DFT results

r²SCAN gives a substitutional vanadium impurity at the hafnium site in hafnium silicate (HfSiO₄) (space group I4₁/amd, tetragonal) (net spin 1 μB at charge 0 and 2 μB at charge -1) (remark: such energies were too low in their lab check) a classical (Franck-Condon) emission energy for radiative electron capture at charge 0 of 2.62 eV, an E_opt (vertical), electron photoionization to the conduction band from charge -1 of 4.86 eV, a photon energy of vertical emission on hole capture at charge -1, if radiative of 1.13 eV and a vertical photoionisation energy for hole release from charge state 0 of 3.37 eV. DD-r²SCAN gives a substitutional vanadium impurity at the zirconium site in monoclinic zirconia (space group P2₁/c, monoclinic) (net spin 2 μB at charge -1 and 3 μB at charge -2) (remark: such values missed their lab check) a classical (Franck-Condon) emission energy for radiative electron capture at charge -1 of 0.13 eV and an E_opt (vertical), electron photoionization to the conduction band from charge -2 of 2.34 eV. DD-r²SCAN predicts that the Y(Hf)-V(O) complex in baddeleyite-type hafnium oxide (on the O site with 3 Hf neighbours at a mean 2.08 Å, net spin 0 μB at charge -1 and 1 μB at charge -2) (remark: the pair isn't bound at some charges; the host also self-traps holes; such values missed their lab check) has a photon energy of vertical emission on hole capture at charge -2, if radiative of 5.22 eV. r²SCAN gives the Ge(Al)-V(O) complex in alpha-alumina (net spin 0 μB at charge +1 and 1 μB at charge 0) (remark: such energies were too low in their lab check) a classical (Franck-Condon) emission energy for radiative electron capture at charge +1 of 0.94 eV, an E_opt (vertical), electron photoionization to the conduction band from charge 0 of 3.56 eV, a photon energy of vertical emission on hole capture at charge 0, if radiative of 3.59 eV and a vertical photoionisation energy for hole release from charge state +1 of 6.21 eV. HISS predicts that the P(N)-Fᵢ complex in alpha-gallium nitride (net spin 0 μB at charge +3 and 1 μB at charge +2, in a metastable form at charge +3) (remark: it has rearranged away from the named sites; one charge is never the lowest (negative U); such values missed their lab check) has a classical (Franck-Condon) emission energy for radiative electron capture at charge +3 of 2.97 eV and a vertical photoionisation energy for hole release from charge state +3 of 1.09 eV. DD-r²SCAN predicts that the In(Si)-Niᵢ complex in silicon-I (net spin 1 μB at charge 0 and 0 μB at charge -1, in a metastable form at charge -1) (remark: such values missed their lab check) has a classical (Franck-Condon) emission energy for radiative electron capture at charge 0 of 0.35 eV, an E_opt (vertical), electron photoionization to the conduction band from charge -1 of 0.52 eV, a photon energy of vertical emission on hole capture at charge -1, if radiative of 0.63 eV and a vertical photoionisation energy for hole release from charge state 0 of 0.80 eV. r²SCAN predicts that Sc on La's site in hexagonal La2O3 (space group P-3m1) (net spin 1 μB at charge +1 and 0 μB at charge 0) (remark: one charge would lose its carrier to a band; such energies were too low in their lab check) has a classical (Franck-Condon) emission energy for radiative electron capture at charge +1 of 3.58 eV. HISS predicts that C(O) in ordered Hf₀.₅Zr₀.₅O₂ (space group Pc, monoclinic) (on the O site with 1 Hf + 2 Zr neighbours at a mean 2.11 Å, net spin 1 μB at charge +1 and 0 μB at charge 0, in a metastable form at charge +1) (remark: one charge is never the lowest (negative U); such values missed their lab check) has a classical (Franck-Condon) emission energy for radiative electron capture at charge +1 of 1.69 eV and an E_opt (vertical), electron photoionization to the conduction band from charge 0 of 4.00 eV. HSE predicts that the N(O)-V(Zn) complex in IGZO (InGaZnO₄) (space group P2/m, monoclinic) (with its cations ordered, on the O site with 2 Ga + 2 Zn neighbours at a mean 2.03 Å, net spin 0 μB at charge -1 and 1 μB at charge -2, in a metastable form at charge -1) (remark: one charge is never the lowest (negative U); a lower electronic state was found; such energies were too low in their lab check) has a classical (Franck-Condon) emission energy for radiative electron capture at charge -1 of 1.44 eV, an E_opt (vertical), electron photoionization to the conduction band from charge -2 of 2.95 eV, a photon energy of vertical emission on hole capture at charge -2, if radiative of 0.07 eV and a vertical photoionisation energy for hole release from charge state -1 of 1.58 eV. r²SCAN gives Au(Ti) in rutile titanium dioxide (space group P4₂/mnm, tetragonal) (net spin 1 μB at charge -2 and 0 μB at charge -3, in a metastable form at charge -2) (remark: depends on the cell's size; the host also self-traps holes; a lower state was found; such energies were too low in their lab check) a photon energy of vertical emission on hole capture at charge -3, if radiative of 1.09 eV and a vertical photoionisation energy for hole release from charge state -2 of 2.21 eV. HISS predicts that Rh(Ga) in cubic gallium phosphide (net spin 1 μB at charge +1 and 0 μB at charge 0) (remark: the spin is unsure; a lower electronic state was found; such values missed their lab check) has a classical (Franck-Condon) emission energy for radiative electron capture at charge +1 of 1.67 eV, an E_opt (vertical), electron photoionization to the conduction band from charge 0 of 2.25 eV, a photon energy of vertical emission on hole capture at charge 0, if radiative of 0.29 eV and a vertical photoionisation energy for hole release from charge state +1 of 0.87 eV. r²SCAN predicts that the F(C)-Fᵢ complex in 4H-silicon carbide (on the quasi-cubic site of C, net spin 1 μB at charge +1 and 0 μB at charge 0) (remark: such energies were too low in their lab check) has a classical (Franck-Condon) emission energy for radiative electron capture at charge +1 of 0.21 eV, an E_opt (vertical), electron photoionization to the conduction band from charge 0 of 0.49 eV, a photon energy of vertical emission on hole capture at charge 0, if radiative of 2.12 eV and a vertical photoionisation energy for hole release from charge state +1 of 2.39 eV. HISS gives the Si(Al)-V(Al) complex in 2H-aluminum nitride (net spin 3 μB at charge +1 and 2 μB at charge 0) (remark: the spin is unsure; such values missed their lab check) a classical (Franck-Condon) emission energy for radiative electron capture at charge +1 of 3.96 eV, an E_opt (vertical), electron photoionization to the conduction band from charge 0 of 5.59 eV, a photon energy of vertical emission on hole capture at charge 0, if radiative of 1.03 eV and a vertical photoionisation energy for hole release from charge state +1 of 2.66 eV. HISS predicts that boron-site copper in cubic BAs (space group F-43m) (net spin 2 μB at charge 0 and 1 μB at charge -1) (remark: the spin is unsure; such values missed their lab check) has a classical (Franck-Condon) emission energy for radiative electron capture at charge 0 of 1.50 eV, an E_opt (vertical), electron photoionization to the conduction band from charge -1 of 1.76 eV, a photon energy of vertical emission on hole capture at charge -1, if radiative of 0.39 eV and a vertical photoionisation energy for hole release from charge state 0 of 0.65 eV. DD-r²SCAN predicts that the P(Si)-V(Si) complex in α-quartz silica (space group P3₂21, trigonal) (net spin 2 μB at charge +1 and 1 μB at charge 0) (remark: such values missed their lab check) has a classical (Franck-Condon) emission energy for radiative electron capture at charge +1 of 1.62 eV, an E_opt (vertical), electron photoionization to the conduction band from charge 0 of 9.00 eV, a photon energy of vertical emission on hole capture at charge 0, if radiative of 1.58 eV and a vertical photoionisation energy for hole release from charge state +1 of 8.96 eV. HISS gives Hg(Ge) in rutile germanium dioxide (space group P4₂/mnm, tetragonal) (net spin 1 μB at charge +1 and 2 μB at charge 0) (remark: such values missed their lab check) a classical (Franck-Condon) emission energy for radiative electron capture at charge +1 of 3.01 eV and a vertical photoionisation energy for hole release from charge state +1 of 2.03 eV. HISS predicts that Zn(In) in c-indium oxide (on the In site with 6 O neighbours at a mean 2.19 Å, net spin 1 μB at charge 0 and 0 μB at charge -1, in a metastable form at charge 0) (remark: the same atoms are lower as another defect; the host also self-traps holes; such values missed their lab check) has a photon energy of vertical emission on hole capture at charge -1, if radiative of 0.29 eV and a vertical photoionisation energy for hole release from charge state 0 of 2.75 eV. r²SCAN predicts that B(N) in zincblende boron nitride (net spin 0 μB at charge +2 and 1 μB at charge +1) (remark: the spin is unsure; one charge would lose its carrier to a band; such energies were too low in their lab check) has a classical (Franck-Condon) emission energy for radiative electron capture at charge +2 of 4.39 eV and a vertical photoionisation energy for hole release from charge state +2 of 0.60 eV. HSE gives Sb(Y) in bixbyite yttrium oxide (on the Y site with 6 O neighbours at a mean 2.28 Å, net spin 0 μB at charge -2 and 1 μB at charge -3) (remark: it has rearranged away from the named sites; one charge is never the lowest (negative U); the host also self-traps holes; such energies were too low in their lab check) a photon energy of vertical emission on hole capture at charge -3, if radiative of 3.49 eV.